## monoclinic ZrO2 (P21/c, #14), F replacing O neighboring H at an interstitial site, charge +1, spin 1/2, on the O site with 3 Zr at a mean 2.09 Å, about C1 symmetry, nucleus: Zr with 7 O at 2.08 to 2.25 Å, 3.25 Å from the atom with the most spin
HSE results
remark: hardly checked against measurements for such a metal; this charge is never the stable one; much of the isotropic part may be the PAW potential's error; the isotropic part is numerically unsure by about 3 MHz; the orbital term is left out, and may be large; the isotropic part lacks core polarization
a_iso(⁹¹Zr): 23.9 MHz

## HfZrO4 (Pc, #7), C replacing O neighboring a missing O atom, polar orthorhombic phase, Hf and Zr in alternate (001) planes, charge +1, spin 1/2, on the O site with 2 Hf and 2 Zr at a mean 2.19 Å and the O site with 2 Hf and 2 Zr at a mean 2.19 Å, about C1 symmetry, nucleus: Zr with 6 O at 2.06 to 2.37 Å and 1 C at 2.45 Å, 2.45 Å from the atom with the most spin
DD-PBE0 on HSE06 geometries results
remark: this charge is never the stable one; the isotropic part is numerically unsure by about 3 MHz; the isotropic part lacks core polarization
a_iso(⁹¹Zr): -20.0 MHz

## alpha-Al2O3 (R-3c), Zr on Al's site, charge -1, spin 1, about C3 symmetry, nucleus: Zr with 6 O at 2.12 to 2.23 Å, part of the defect and with the most spin
PBEsol on HSE06 geometries results
remark: hardly checked against measurements for such a metal; much of the isotropic part may be the PAW potential's error; the isotropic part is numerically unsure by about 3 MHz; the orbital term is left out, and may be large; the isotropic part lacks core polarization
a_iso(⁹¹Zr): 97.5 MHz

## alpha-quartz SiO2 (P3221, #154), Zr replacing Si neighboring a missing Si atom, charge -1, spin 1/2, about C1 symmetry, nucleus: Zr with 6 O at 1.96 to 2.42 Å, part of the defect, 2.42 Å from the atom with the most spin
PBEsol on HSE06 geometries results
remark: the isotropic part is numerically unsure by about 3 MHz; the isotropic part lacks core polarization
a_iso(⁹¹Zr): 3.25 MHz